Computed values

formula	space group	case	theory	remark	result
reaction Ni(iPr-amd)* + H* → Ni* + HiPr-amd* on Si-terminated NiSi2(111)	-	HiPr-amd: N,N'-diisopropylacetamidine, iPr-amd: N,N'-diisopropylacetamidinate	harmonic transition-state theory on r2SCAN+rVV10//rev-vdW-DF2	the same calculation in rev-vdW-DF2 missed its lab check on barriers; a much lower path may exist	log10(kf/s⁻¹) at 200 °C, per site at unit coverages -4.9; log10(kf/s⁻¹) at 300 °C, per site at unit coverages -1.8; log10(kf/s⁻¹) at 400 °C, per site at unit coverages 0.4; log10 of the reverse rate constant in s⁻¹ at 300 °C, per site at unit coverages 6.2
CuAl2	I4/mcm	off-center Zr on Cu's site	PBEsol + defect scattering theory	not checked against measurements; a host atom left its site as it relaxed; may depend on the cell's size	orientationally averaged specific residual resistivity (dilute limit) 15.0 μΩ cm per at.%
Hf-doped wurtzite GaN with Hf on 12.5% of cation sites and charge-compensating vacancies on 4.17% of cation sites	-	zero stress, one Ga₄₀Hf₆N₄₈ SQS supercell, coherent switching path through the planar layered-hexagonal structure	r2SCAN+rVV10	this method missed its lab check; real films switch at far lower fields	intrinsic coercive field from the maximum slope of the switching path, forward 27.0 MV/cm; homogeneous-switching coercive field from the path's steepest slope, backward 27.4 MV/cm
amorphous In-Zn oxide (In:Zn = 1:5)	-	In atom (bonded to 6 O at 2.16 to 2.52 Å), defect-free, quenched sample 1	LAK on r2SCAN geometries	such values missed their lab check, which had only other elements; a learned potential made the glass	QCC C_Q for In-115 209 MHz
gaseous InH2(OSiMe3)	-	name: dihydrido(trimethylsiloxo)indium	binary-encounter-Bethe (BEB) theory on Hartree-Fock orbitals with an ωB97M-V threshold	not checked against measurements	electron collisional ionisation rate coefficient in a Maxwellian plasma with kT_e = 2 eV 4e-16 m³/s; electron collisional ionisation rate coefficient in a Maxwellian plasma with kT_e = 3 eV 3.4e-15 m³/s; electron collisional ionisation rate coefficient in a Maxwellian plasma with kT_e = 5 eV 2.3e-14 m³/s; electron collisional ionisation rate coefficient in a Maxwellian plasma with kT_e = 10 eV 1.2e-13 m³/s
Al(CH₃)₂BrCl* -> Al(CH₃)₂Cl* + Br* on γ-TiAl(110) with Al termination	-	-	rev-vdW-DF2	this method missed its lab check	ETS − EIS, with the adsorbed reactant as initial state 0.52 eV
hydroxylated β-Ga2O3(010), with 5.8 terminal OH and 5.8 bridging OH per nm²	-	reaction O-H* + Zr(NMe2)4 → O-Zr(NMe2)3* + HNMe2 (first ligand exchange), 1.37 nm² cell	RPBE//r2SCAN+rVV10	not checked against measurements	reaction energy from separated reactants to separated products, best site found 0.07 eV
amorphous In-Zn oxide (In:Zn = 1:1)	-	O atom (bonded to 1 In and 2 Zn; 1.72 Å from the defect) at interstitial H (charge +1; as a hydroxyl; nearest metals In at 2.5 Å, In at 2.7 Å, In at 2.7 Å, Zn at 2.8 Å and Zn at 2.9 Å)	r2SCAN meta-GGA	not checked against measurements; a learned potential made the glass; includes a lasting rearrangement of the glass; without the cell's charged background, about 0.2 eV higher per unit of positive charge; with the core hole its sign may differ	initial-state O 1s core-level binding energy shift relative to the O average in the defect-free film -0.39 eV; initial-state O 1s core-level binding energy shift relative to the same atom in the defect-free structure -0.04 eV
CaAl₂	#227	off-center substitutional Cl at the Al site	LAK + defect scattering theory	not checked against measurements	specific residual resistivity (dilute limit) 19.9 μΩ cm per at.%
a-In–Ga–Zn–O with cation ratio In:Ga:Zn = 1:3:6	-	Zn atom (bonded to 4 O; to 5 O without the defect; 3.75 Å from the defect) at interstitial H (charge -1; as H on metal; nearest metals Zn at 1.7 Å, In at 1.9 Å, Zn at 2.8 Å, Zn at 2.9 Å and Zn at 3.2 Å)	r2SCAN meta-GGA	such values missed their lab check; a learned potential made the glass; usually not the lowest form at this charge	⁶⁷Zn NMR quadrupolar coupling parameter C_Q -16.9 MHz; quadrupolar asymmetry 0.62
Al–ligand bond cleavage on Al-terminated Al₃Ti(110) (Al(N(CH₃)₂)F* → AlF* + N(CH₃)₂*)	-	-	harmonic transition-state theory on RPBE//rev-vdW-DF2	-	log10 of the rate constant of the forward reaction in s⁻¹ at 200 °C 4.0; log10 of the rate constant of the forward reaction in s⁻¹ at 300 °C 5.6; log10 of the rate constant of the forward reaction in s⁻¹ at 400 °C 6.8; log10 of the reverse rate constant in s⁻¹ at 300 °C, per site at unit coverages 8.7
an O vacancy in amorphous In-Ga-Zn oxide (In:Ga:Zn = 1:3:2)	-	168-atom sample no. 6	HISS + transition-state theory with r2SCAN prefactors	a learned potential made the glass; not checked against measurements	log10 D (cm²/s) at 100 °C, q = +2 -28.1; log10 D (cm²/s) at 200 °C, q = +2 -22.7; log10 D (cm²/s) at 300 °C, q = +2 -19.2; log10 D (cm²/s) at 400 °C, q = +2 -16.7